Computed values

Formula  Symmetry  Case  Theory  Remark  Result
orthorhombic YSc2RhAl3Si2  Amm2  neutral scandium monovacancy (V(Sc)), 36-atom cell, chemical potentials of the pure elements  SCAN+rVV10  doubtful: it includes the strain energy of another functional's geometry  defect formation energy 3.4 eV
hexagonal Sc6WSb2(10-10) slab  P-62m  19.6 Å thin film  r²SCAN+SOC  doubtful: it includes the strain energy of another functional's geometry  surface energy 1.0 J/m²
tetragonal HoRh2B2C  I4/mmm  -  PBEsol  not the ground state  lattice constant a 3.741 Å; lattice constant c 10.32 Å; density 9.303 g/cm³; mean distance to the nearest neighbour 1.908 Å; shortest distance between two atoms 1.493 Å
InGaAl2N4  Pm  neutral Al vacancy (site 3 of 4), 32-atom cell  RS-DDH  doubtful: the cell, or its vacuum, may be too small for this result  calculated widest gap near the Fermi level 1.802 eV; calculated gap between filled and empty levels 1.802 eV; net spin moment of the cell 1 μB; largest spin moment on one atom 0.612 μB
orthorhombic Zn6SSe5  Pmm2  tellurium atom occupying a selenium lattice site (Te(Se)) (site 2 of 3), substituted fraction x = 1/10  LDA  doubtful: it includes the strain energy of another functional's geometry  substitution energy 0.7 eV
BiO2  Pnna  Sn substituting for Bi (site 1 of 2), 1 in 16  r2SCAN  -  substitution energy 0.3 eV
tetragonal ordered Zr2.5Ti0.5Zn2(110) slab  P4/mmm  9.2 Å thin film  HSE12  -  density of states within about 0.2 eV of the Fermi level 0.464 states/eV per atom
tetragonal NpNi2Si2  I4/mmm  neutral carbon in an interstitial position (C(i)), 40-atom host supercell  LDA  -  density of states within about 0.4 eV of the Fermi level 1.648 states/eV per atom; net spin moment of the cell 0.005 μB
tetragonal YAgSe2(001) slab  P-421m  8.6 Å thin film  HSEsol  doubtful: it includes the strain energy of another functional's geometry  surface energy 0.5 J/m²
orthorhombic Y2Ni2Ga  Immm  -  r2SCAN  -  lattice constant a 4.171 Å; lattice constant b 5.324 Å; lattice constant c 8.267 Å; density 6.601 g/cm³; mean distance to the nearest neighbour 2.636 Å; shortest distance between two atoms 2.480 Å
orthorhombic CsGaP(100) slab  Immm  7.7 Å thin film  LDA  doubtful: it includes the strain energy of another functional's geometry  surface energy 0.8 J/m²
PdNi2P  -  (010) film, about 8 Å thick (on the ordered crystal's own axes), with Rh for the outermost Pd  HSE06  -  calculated band gap 0.0 eV
HfNbCSn  P-3m1  -  SG4  doubtful: it includes the strain energy of another functional's geometry  energy of formation -0.7 eV per atom
trigonal SrCuO6I(11-20) slab  P312  10.3 Å thin film  r²SCAN+D4  -  net moment 0.1 μB per atom
tetragonal Rb2N3I  P4/mbm  selenium atom occupying a nitrogen lattice site (Se(N)) (5-fold site), substituted fraction x = 1/12  PBEsol  -  substitution energy 2.2 eV
tetragonal Ti2Rh  I4/mmm  palladium atom occupying a rhodium lattice site (Pd(Rh)), substituted fraction x = 1/9  r2SCAN  doubtful  substitution energy 0.8 eV